Simulation summary

1. Mo2BC in Cmcm, (101) surface: DFT-r2SCAN WF 4.45 eV
2. Fe5Co4 in I4/mmm, (105) slab: DFT-r2SCAN WF 4.34 eV
3. Sc3Mg2Pd3 in P4/mmm, (104) surface: DFT-r2SCAN WF 3.66 eV
4. Pd2Cu5Ga in Pbam, (021) slab: DFT-r2SCAN WF 4.59 eV
5. Hf2MoIr in Fm-3m, (110) slab: DFT-r2SCAN WF 4.35 eV
6. L10 manganese aluminum, (100) slab: DFT-r2SCAN WF 4.10 eV
7. B2 ScCu, (110) slab: r2SCAN+rVV10 WF 3.69 eV
8. ScTaRu2 in Fm-3m, (331) surface: DFT-PBEsol WF 3.98 eV